{"compound": "amorphous mixed oxide of indium, gallium and zinc in the atomic proportions 1:4:1", "system": "Ga atom (bonded to 4 O at 1.83 to 1.88 Å), no defects, quench #3", "method": "DFT-r2SCAN", "remark": "such values missed their lab check; a learned potential made the glass", "gallium-71 quadrupolar coupling C_Q [MHz]": 26.8, "EFG asymmetry parameter η": 0.17}
{"compound": "monoclinic ZrO2", "system": "silicon substituting for zirconium adjacent to gallium substituting for zirconium, charge 0, spin 1/2, about C1 symmetry, nucleus: Zr with 7 O at 2.04 to 2.36 Å, 2.16 Å from the atom with the most spin", "method": "r²SCAN on HSE06 geometries", "remark": "a lower, rearranged state exists", "⁹¹Zr nuclear quadrupole coupling constant (NQCC) [MHz]": 28.6, "Voronoi atomic spin population ρ [electrons]": -0.005}
{"compound": "thermal ALD of Rh on Rh(111) from Rh(acac)(CO)2, then HCOOH", "system": "doses: 10 Pa for 2 s then 100 Pa for 10 s, with 5 s purges, acac: acetylacetonate", "method": "a mean-field microkinetic model on RPBE//rev-vdW-DF2 (worse than guessing on published processes)", "remark": "this model missed its lab check; the model has no sink for the precursor's carbon, so any that stays limits growth; saturation is unsure, as dense layers rebuild the surface; no growth of Rh, with solid C favoured; that may be false, as this functional puts deposition too far uphill", "net Rh growth per cycle at 400 °C [atoms/nm²]": 0.0094}
{"compound": "SiO2/4H-SiC stack with (0001) and (000-1) interfaces", "system": "Si atom (bonded to 3 O at 1.60 to 1.65 Å and 1 Cl at 2.01 Å; bonded to the added Cl; 4.6 Å into the amorphous SiO2 from the interface at the Si face (0001) of 4H-SiC) at a Si dangling bond (backed by three O) with added Cl (charge 0; 5.0 Å into the amorphous SiO2 from the interface at the Si face (0001) of 4H-SiC) in a stack", "method": "PBEsol ΔSCF on HSE06 geometries", "remark": "atoms' shifts narrowly missed their lab check; one small model of the interface; the frozen core made Si's shifts 12% too large in test molecules", "ΔEB(Si 2p) relative to the same atom in the defect-free system [eV]": 0.66, "initial-state Si 2p binding energy shift relative to the same atom in the defect-free structure [eV]": 0.79, "final-state relaxation contribution to the Si 2p BE shift vs. the same atom with no defect [eV]": -0.13}
{"compound": "reaction Ru(CO)4* → Ru(CO)3* + CO* on Ru/Si-terminated CsCl-type RuSi(110) precovered with 16.5 Ru per nm²", "system": "cell cross-section 0.97 nm^2", "method": "harmonic transition-state theory on RPBE//rev-vdW-DF2", "remark": "the program warned about an electronic state; an adsorbed state may be short-lived; it may split as it lands; may be too fast, as any rise to the separated fragments isn't counted", "log10 of the rate constant of the forward reaction in s⁻¹ at 200 °C": 13.0, "log10 of the rate constant of the forward reaction in s⁻¹ at 300 °C": 13.0, "log10 of the rate constant of the forward reaction in s⁻¹ at 400 °C": 13.0}
{"compound": "perovskite-phase BaTiO3 with Y occupying 4 of the Ba sites and Al occupying 4 of the Ti sites in 8 formula units", "system": "one SQS supercell, lattice and ions fully relaxed", "method": "DFT (LDA)", "remark": "not checked against measurements", "energy of formation from the perovskites, 0.5 BaTiO3 + 0.5 YAlO3 [meV per formula unit]": 424.1}
{"compound": "α-cristobalite SiO2(101) with 4.9 single silanols per nm²", "system": "band of the Si-O stretch of OH bonded to Hf and Si (one mode per cell) at the reacting site before the step O-HfCl3* + NH3 → O-HfCl2(NH2)* + HCl (earlier: HfCl4 binds at O-H and loses Cl as HCl), 1.6 nm² cell", "method": "DFT-PBEsol", "avg. bond length (stretching bonds) [angstrom]": 1.685}
{"compound": "AlN(0001), with three F for every four top Al atoms", "system": "surface Al atom (bonded to 3 N, and to Br of the adsorbate; 1.7 Å below the adsorbate-free surface's top heavy atom) beside reacted HBr (split into Br (on Al) and H (on F)), coverage 1.00 per nm²", "method": "r²SCAN on r²SCAN+rVV10 geometries", "remark": "the slab has an unscreened polarization field; other products may be lower", "atoms-in-molecules (AIM) charge on Al in the ground state [e]": 2.38, "QTAIM charge of Al in the presence of the core hole, including the hole's charge [e]": 2.53}
{"compound": "Sn-doped Σ3 (112)[1-10] symmetric tilt grain boundary of fcc Ir", "system": "Ir substitutional site, 3.7 Å off the boundary plane, 1 solute/0.72 nm²", "method": "DFT-r2SCAN", "remark": "this method missed its lab check", "E_seg vs. substitutional solute in bulk Ir (E_seg < 0: segregation favored) [eV]": -0.08}
{"compound": "tetragonal SrTiO3", "space_group": "I4/mcm", "system": "Pt on Ti's site, charge +1, spin 1/2, about C1 symmetry, nucleus: O with 1 Pt at 1.93 Å, 1 Ti at 2.07 Å and 2 Sr at 2.65 to 2.68 Å, 1.93 Å from the atom with the most spin", "method": "r²SCAN on HSE06 geometries", "remark": "some of the distortion may be the host's own; in a test radical the isotropic part was over 25% off the all-electron value", "Fermi contact hyperfine coupling a_iso of ¹⁷O [MHz]": -16.2, "¹⁷O dipolar hyperfine coupling T (A∥ = a_iso + 2T) [MHz]": -22.4}
{"compound": "the first transition state in the aqueous cleavage of the Si-O bond of Si(OH)2F-OSi(OH)3 (a cluster model of SiO2) by HF2⁻", "system": "no further explicit waters, etchant at 1 mol/L, associative path; at this point: Si-F forms", "method": "ωB97M-V/SMD//B3LYP-D4", "WBI of the Si–O bond to the leaving group": 0.69, "IAO partial charge of the central Si [e]": 1.98, "net atomic charge of the leaving O from IAO population analysis [e]": -1.03, "Wiberg index of the developing Si···F bond": 0.22}
{"compound": "Si", "system": "chromium interstitial adjacent to gold on a lattice site, charge -1, spin 2, about Cs symmetry, nucleus: Si with 4 Si at 2.32 to 2.36 Å, 4.83 Å from the atom with the most spin", "method": "r²SCAN on HSE06 geometries", "remark": "sensitive to the k-mesh; the isotropic part lacks core polarization", "isotropic hyperfine constant a(²⁹Si) [MHz]": -17.2, "b(²⁹Si) (A∥ = a + 2b) [MHz]": -0.84}